Computed values

| crystal | case | theory | remark | result |
|---|---|---|---|---|
| the reaction SiH2(CH3)2* → SiH2CH3* + CH3* on Cu(111) | - | optB88-vdW//rev-vdW-DF2 | not checked against measurements | reaction energy (each species adsorbed separately) 0.57 eV |
| CH2CH(a) → CH2(a) + CH(a) on the molybdenum (111) surface | - | r²SCAN+rVV10//rev-vdW-DF2 | not checked against measurements | reaction energy (each species adsorbed separately) -0.23 eV |
| Si(100)-(2×1), with one H on each dimer atom | etch step (*O)2(*SiH)SiH + F2(g) → (*O)2SiHF + *SiHF (F2 breaking the Si-Si dimer bond; O inserted in two of its back bonds), 1.18 nm² cell | RPBE//r²SCAN+rVV10 | not checked against measurements | reaction energy (from the separated reactants to the product) -7.76 eV; reaction energy (from the separated reactants to the product, at the best site found) -7.82 eV |
| H-terminated GaN(0001) apart from the reaction site | reaction NH2* + H* → NH3(g) (recombinative desorption) at two neighbouring top atoms (Al-NH2 and Ga-H), H on three top atoms in four, 1.05 nm² cell | RPBE//r²SCAN+rVV10 | not checked against measurements | reaction energy (to the separated products) 2.26 eV; reaction energy (to the adsorbed products, before desorption) 0.78 eV; desorption energy of the gaseous product 1.49 eV |
| reaction RhCp(CO)2* → RhCp(CO)* + CO* on Rh(211) | - | r²SCAN+rVV10//rev-vdW-DF2 | this method puts whole depositions too far uphill; a bond is so stretched that an adsorbate may be little more than its pieces; the slab's lower magnetic state isn't used | reaction energy (each species adsorbed separately) -0.33 eV |
| cleavage of hydrogen from surface-bound CH3CHCH2, with CH3CHCH and H both staying adsorbed, on C54-TiSi2(111) terminated by silicon | - | optB88-vdW//rev-vdW-DF2 | not checked against measurements | reaction energy (each species adsorbed separately) 0.03 eV |
| the reaction IrF2* + H* → IrF* + HF* on Ir(111) | - | optB88-vdW//rev-vdW-DF2 | this method puts whole depositions too far uphill | reaction energy (each species adsorbed separately) -0.22 eV |
| the reaction Al(N(CH3)2)(CH3)* → Al(N(CH3)2)* + CH3* on Al-terminated γ-TiAl(110) | - | r²SCAN+rVV10//rev-vdW-DF2 | this method puts whole depositions too far uphill; the slab's lower magnetic state isn't used | reaction energy (each species adsorbed separately) 0.97 eV |
| CH3CHCH2* → CH3CHCH* + H* on the Mo/N-terminated β-Mo2N(001) surface | - | RPBE//rev-vdW-DF2 | not checked against measurements | reaction energy (each species adsorbed separately) -0.03 eV |
| splitting of adsorbed cyclo[CH(SiI2)CHCHCHCH] into adsorbed Cp and adsorbed SiI2 on the Ni/Si-terminated (111) facet of NiSi | - | optB88-vdW//rev-vdW-DF2 | not checked against measurements; the surface itself rearranges; a bond is so stretched that an adsorbate may be little more than its pieces | reaction energy (each species adsorbed separately) -0.26 eV |
| surface reaction CH3CH_ads → CH3C_ads + H_ads on tetragonal MoSi2(110) terminated by both Mo and Si atoms | - | rev-vdW-DF2 | not checked against measurements | reaction energy (each species adsorbed separately) -0.46 eV |
| the reaction Al(iPr-amd)I* → Al(iPr-amd)* + I* on Al/Co-terminated CoAl(110) | iPr-amd: N,N'-diisopropylacetamidinate | rev-vdW-DF2 | this method puts whole depositions too far uphill; a bond is so stretched that an adsorbate may be little more than its pieces | reaction energy (each species adsorbed separately) -0.02 eV |